Computed values

Ca4SbSe2Cl (space group I4/mmm), at the lattice parameters of Ca4AsSe2Cl | MACE-MPA-0 (machine-learned potential) | elastic constant C44 21.44 GPa | Poisson's ratio (Hill average) 0.251 | longitudinal speed of sound in a polycrystal 5.020 km/s | transverse speed of sound in a polycrystal 2.893 km/s | elastic Debye temperature 320.4 K
Nb4W5 (space group P-3m1) | LDA (VWN) | density of states within about 0.2 eV of the Fermi level 0.528 states/eV per atom
tetragonal barium tungsten oxide, C2/c before relaxation | r2SCAN50 (remark: doubtful: a label or description may not fit the structure that was computed) | theoretical smallest direct gap 9.549 eV
tantalum disulphide (space group R-3m), under uniaxial strain of -3% in the [11-20] direction, other dimensions fixed | r2SCAN+rVV10 | density of states within about 0.2 eV of the Fermi level 0.461 states/eV per atom | mean Fermi velocity 5.682 10⁵ m/s
CmS2 (space group P2_1/m), under uniaxial strain of +1.6% in the [001] direction | DFT-r2SCAN | theoretical band gap 0.0 eV
Mg2AlSbN4 (space group Pmn2_1), under uniaxial strain of -1.5% in the [001] direction | DFT-r2SCAN | electron effective mass 0.25 electron masses
In2Ga3As3Sb2 (space group R3m) | PET-OMAD-S (machine-learned potential) | lowest optical phonon at the zone centre (negative if imaginary) 22.89 cm⁻¹
Mn2Co3Zn (space group P-3m1) | SevenNet-0 (machine-learned potential) | formation energy -0.1 eV per atom